First-principles data

According to vdW-DF, CaMgMo2N6 (P1) has a direction-averaged hole mass m_h (harmonic mean) of 1.028 m_0.
According to DFT (PBEsol), RbPbBr3 (Pnma) (at the lattice parameters of CsPbBr3) has a direction-averaged hole mass m_h (harmonic mean) of 1.669 m_0.
At the MGGAC level, SrCa5Se6 (C2/m) shows a direction-averaged hole mass m_h (harmonic mean) of 0.497 m_0.
According to rVV10, C13H10N4Te5 (C2) (+1.5% biaxial strain in the (010) plane, other dimensions held) has a direction-averaged hole mass m_h (harmonic mean) of 1.115 m_0, an energy difference ΔE with respect to the unstrained lattice of 0.780 meV atom⁻¹ and a mean in-plane stress σ_∥ (positive = tensile) of 0.513 GPa.
At the DFT-LDA level, Hf4IrRh3As4 (P-43m) shows a direction-averaged hole mass m_h (harmonic mean) of 0.219 m_0.
According to AK13, CsGaSe3 (Cc) has a direction-averaged hole mass m_h (harmonic mean) of 3.346 m_0.
At the DFT (PBEsol) level, rutile-type SiO2 shows a direction-averaged hole mass m_h (harmonic mean) of 1.223 m_0.
According to LDA (VWN), RbCoO2 (P6_3/mmc) has a direction-averaged hole mass m_h (harmonic mean) of 5.526 m_0.
At the r2SCAN meta-GGA level, Rb2Sb2SSe3 (P1) shows a direction-averaged hole mass m_h (harmonic mean) of 1.950 m_0, a Hill-averaged shear modulus G_H of 5.92 GPa, a VRH Young's modulus of 15.63 GPa, a Poisson's ratio from the Hill-averaged bulk and shear moduli of 0.320 and an aggregate compressional wave velocity V_P of 2.385 km s⁻¹.
According to N12-SX, C6H8B2O4 (P-1) (under biaxial strain of +1.2% in the (010) plane) (remark: doubtful) has a direction-averaged hole mass m_h (harmonic mean) of 1.633 m_0.
At the r2SCAN meta-GGA level, Ba3Mg4Zn2Sb6 (P31m) (under uniaxial strain of -2.4% in the [11-20] direction, other dimensions fixed) shows a direction-averaged hole mass m_h (harmonic mean) of 0.219 m_0, an energy difference ΔE with respect to the unstrained lattice of 4.756 meV atom⁻¹ and a uniaxial tensile stress (negative in compression) of -2.014 GPa.
At the rev-vdW-DF2 level, SnPtS4 (P3m1) (under biaxial strain of -2% in the (0001) plane) shows a direction-averaged hole mass m_h (harmonic mean) of 1.310 m_0, an energy difference ΔE with respect to the unstrained lattice of 9.734 meV atom⁻¹ and a mean in-plane stress σ_∥ (positive = tensile) of -3.687 GPa.
According to AM05, CdSnZn2Te4 (Aem2) has a direction-averaged hole mass m_h (harmonic mean) of 0.483 m_0.
At the r2SCAN meta-GGA level, Cs2GaH4F (P4/mmm) shows a direction-averaged hole mass m_h (harmonic mean) of 0.815 m_0 and an optical transition energy (median) of 8.649 eV.
According to DFT (PBEsol), La3TiO4Cl5 (Pnma) (-1% biaxial strain in the (100) plane) has a direction-averaged hole mass m_h (harmonic mean) of 0.874 m_0, an energy difference ΔE with respect to the unstrained lattice of 1.568 meV atom⁻¹ and a mean in-plane stress σ_∥ (positive = tensile) of -1.375 GPa.
At the TASK level, SnZnSSe (P3m1) ((0001) biaxial strain, ε_∥ = +3%, ε_⊥ = 0) shows a direction-averaged hole mass m_h (harmonic mean) of 0.615 m_0.